First-principles data

1. cubic CaF₂ (311) [Fm-3m], 8.2 Å film: LDA (remark: doubtful: it includes the strain energy of another functional's geometry) γ_surf 1.14 J m⁻² [observed: CaF2 (Fm-3m): surface energy = 0.45 J/m² (298 K)]
2. tetragonal PtZn₃ (100) [I4/mmm], 9.5 Å film: HSE06 (remark: doubtful: it includes the strain energy of another functional's geometry) γ_surf 1.23 J m⁻²